With GGA-PBE, we obtain for Y2Hf4Mo9Re3 (space group P-3m1) a magnetization M of 0.0 Bohr magnetons per atom. With r2SCAN+rVV10, we obtain for rhombohedral Na₃ScBr₆ (space group R3, rhombohedral) a magnetization M of 0.0 Bohr magnetons per atom. Calculations on +2.4%-strained AlAs with one In atom knocked off its site with VASP (LDA) yield a displacement energy Ed of 9.94 eV, a formation energy of the Frenkel defect of 5.23 eV, a return barrier of 0.298 eV and a ΔV_rel of the defect pair of -1.12 Å3. Calculations on orthorhombic DyCoRu₂B₂ (space group Cmmm, orthorhombic) with r²SCAN (remark: 4f moments left out; the magnetic order is undecided) yield a magnetization M of 0.2 Bohr magnetons per atom. Calculations on a Nb-on-W substitution in monoclinic TlBiW₂O₈ (space group C2/c, monoclinic) with the study of a defect (r2SCAN, against HSE06's band edges) yield a peak position of the acceptor luminescence band of 1.66 eV and a classical capture barrier height in the configuration coordinate diagram of 0.53 eV. With GGA-PBE, we obtain for monoclinic Pt₄Ge₃P (space group Pm, monoclinic) a magnetization M of 0.0 Bohr magnetons per atom. Calculations on GaSb with Be impurities at 10^19.5 cm⁻³, grown at 700 °C under conditions corresponding to 0.4 on a scale from anion-poor (0) to anion-rich (1) with VASP (PBEsol with hybrid band edges) yield a log10 hole carrier concentration (cm-3) of 19.50, a log10 of the compensating charge density in cm⁻³ of 16.32 and a solute supersaturation Δμ of -0.159 eV. With r²SCAN, we obtain for the (10-11) surface of DyBi3O6 (space group R-3) a surface energy of 0.5 J/m^2. With r2SCAN+rVV10, we obtain for cubic Cs₂Mg₂(SO₄)₃ (space group P2₁3, cubic) a V/N of 14 Å3/atom. Calculations on trigonal Zr₂Pb₂B (space group P-3m1, trigonal) with r²SCAN yield a D_calc of 9.02 g/cc, a formation energy with respect to competing phases of 226 meV per atom, a cohesive energy of the solid of 4.95 eV/atom and a DOS at EF of 0.75 per eV per atom. With r²SCAN, we obtain for cubic NaCu₃TiSe₄ (space group P-43m, cubic) a V/N of 22 Å3/atom. Calculations on dry ice (CO₂) with r²SCAN yield a magnetization M of 0.0 Bohr magnetons per atom. Calculations on Li2Nb8Rh7Pt2 (space group R-3m) with r2SCAN+rVV10 yield a heat of formation of -0.3 eV/atom. Calculations on trigonal Rb₃GdV₂O₈ (space group P-3m1, trigonal) with r²SCAN (remark: the magnetic order is undecided) yield a magnetization M of 0.5 Bohr magnetons per atom. With VASP (PBEsol, Makov-Payne), we obtain for a single Sn dopant in HfO₂ at a relative chemical potential Δμ(O) of −4 eV (remark: Fermi level 2 eV below the conduction edge) a formation energy of the defect of 2.47 eV. Calculations on cubic perovskite CsCaF3 (space group Pm-3m) (no spin) with r2SCAN+rVV10 yield a heat of formation of -3.8 eV/atom. Calculations on orthorhombic LiTiO(PO₄) (space group Pnnm, orthorhombic) with r²SCAN yield a D_calc of 2.94 g/cc and a cohesive energy of the solid of 5.71 eV/atom. With VASP (PBE, half hole), we obtain for the −1%-strained surface terminated by HO–Si–NH–Si(O)–OCH₃ dimers a left-atom Si 2p core level shift of 1.47 eV and a Si 2p XPS shift of the right-hand atom of 1.94 eV. With r2SCAN+rVV10, we obtain for hexagonal BaAlSi (10-11) (space group P-6m2, hexagonal) a surface energy of 0.8 J/m^2. With r²SCAN, we obtain for rhombohedral TlBi₂CuS₄ (space group R3m, rhombohedral) a V/N of 25 Å3/atom. With GGA-PBEsol, we obtain for threefold F beside Y in HfO2, 2 nm on 1 nm of SiO2 with a dipole of +0.2 V a SiO2-equivalent thickness of 1.45 nm. With r2SCAN+rVV10, we obtain for rhombohedral Rb₅TeCl₃ (space group R3m, rhombohedral) a heat of formation of -1.8 eV/atom. With HSE06, with the vacuum from r2SCAN+rVV10, we obtain for monoclinic Tl₃SbTeS₂ (22-1) (space group Cm, monoclinic) a HSE06 ionisation potential (IP) of 4.37 eV and a HSE06 electron affinity of the most stable surface of 3.79 eV. Calculations on a 2:1 CN:H mixed monolayer on the carbon face of cubic (3C) SiC(111) strained by +0.8% with GGA-PBEsol (remark: counted from the hydrogen-terminated face) yield a Δ(surface stress) of -0.765 N/m.